Calculated properties

Compound & Symmetry & Theory & Principal component of the electric field gradient at the potassium site [×10²¹ V/m²] & Electric field gradient asymmetry η at the potassium nucleus & Unsigned quadrupole coupling constant (QCC) of K [MHz] & max. NQR freq. (K) [MHz] & Principal component of the electric field gradient at the silver site [×10²¹ V/m²] & Electric field gradient asymmetry η at the silver nucleus \\
\hline
K$_{2}$AgTaSe$_{4}$ & Fddd & r2SCAN+rVV10 & 0.67 & 0.38 & 0.982 & 0.502 & -4.65 & 0.21 \\